| Compound | Symmetry | Functional | Remark | Result |
|---|---|---|---|---|
| Rb2MnSnS4 | I-42m | r2SCAN | - | highest phonon frequency at q = 0 for the cell used in the calculation 358.3 cm-1; largest on-site spin moment 4.419 Bohr magnetons |
| As2SSe2 | Immm | MACE-MPA-0 (machine-learned potential) | - | highest phonon frequency at q = 0 for the cell used in the calculation 241.6 cm-1 |
| BeAgAuSiS4 | I-4 | PBEsol | - | highest phonon frequency at q = 0 for the cell used in the calculation 521.8 cm-1 |
| Rb2MnPbS4 | I-42m | SevenNet-l3i5 (machine-learned potential) | not the ground state; doubtful: this method may have relaxed the cell to another structure than the given one | highest phonon frequency at q = 0 for the cell used in the calculation 325.1 cm-1 |
| TaV3Ga4 | Cm | PBEsol | doubtful: the cells may differ in a second way, such as a distortion that only some of them made, so their differences needn't come from the stated change | highest phonon frequency at q = 0 for the cell used in the calculation 295.2 cm-1 |
| Rb2PN5 | Fmmm | r²SCAN+D3(BJ) | - | highest phonon frequency at q = 0 for the cell used in the calculation 2087 cm-1; ΔH_mix relative to RbN3 (I4/mcm) and RbP3 (I4/mcm) 82.37 meV atom⁻¹ |
| ordered Mg0.25Cd0.75Se | P-43m | LDA | - | highest phonon frequency at q = 0 for the cell used in the calculation 282.9 cm-1 |
| MgSeS | Cm | LDA | - | highest phonon frequency at q = 0 for the cell used in the calculation 397.0 cm-1 |
| CsRb2AgF4 | Imm2 | PBEsol | - | highest phonon frequency at q = 0 for the cell used in the calculation 318.2 cm-1 |
| SrAg2GaSi | C2 | MACE-MPA-0 (machine-learned potential) | - | highest phonon frequency at q = 0 for the cell used in the calculation 211.5 cm-1 |
| ordered In0.75Ga0.25As | Pmm2 | SOGGA | - | highest phonon frequency at q = 0 for the cell used in the calculation 245.4 cm-1 |
| ordered Hf0.5Ti0.5S2 | P2/m | PET-OMAD-S+D3(BJ) (machine-learned potential) | - | highest phonon frequency at q = 0 for the cell used in the calculation 363.7 cm-1 |
| ordered SiMo0.5W0.5O5 | P-1 | r2SCAN | - | highest phonon frequency at q = 0 for the cell used in the calculation 1092 cm-1 |
| ZrMoWO8 | P3m1 | HSE06+D3 | - | highest phonon frequency at q = 0 for the cell used in the calculation 1065 cm-1 |
| La2Ti2GeO9 | C2/m | r2SCAN | - | highest phonon frequency at q = 0 for the cell used in the calculation 888.4 cm-1 |
| CaZn3V2O8 | R-3m | r2SCAN | doubtful: the run may have ended in a false, metastable or unconverged electronic or spin state | highest phonon frequency at q = 0 for the cell used in the calculation 733.1 cm-1 |